First-principles data

| formula | symmetry | system | theory | remark | result |
|---|---|---|---|---|---|
| copper germanium sulfide | Imm2, no. 44 | T = 300 K | DFT-r2SCAN | - | median phonon MFP for thermal transport 130 nm; median heat-carrier speed 2.7 km s⁻¹; median phonon scattering time for heat-carrying modes 43 ps |
| ordered K$_{1.5}$Na$_{0.5}$MoO$_4$ | C2/c, no. 15 | - | DFT-r2SCAN | - | average on-site harmonic force constant for potassium 38 N/m; average on-site harmonic force constant for sodium 51 N/m; average on-site harmonic force constant for molybdenum 993 N/m; average on-site harmonic force constant for oxygen 246 N/m |
| Ca$_2$MgO$_6$Pt | P2$_1$/c, no. 14 | T = 600 K | DFT-r2SCAN | - | frequency at 50% cumulative lattice thermal conductivity 73 cm-1; frequency at 90% cumulative lattice thermal conductivity 177 cm-1 |
| Ba$_9$O$_{24}$Sc$_2$Si$_6$ | R-3, no. 148 | - | DFT-r2SCAN | without LO-TO splitting | highest Γ-point phonon frequency 1007 cm-1 |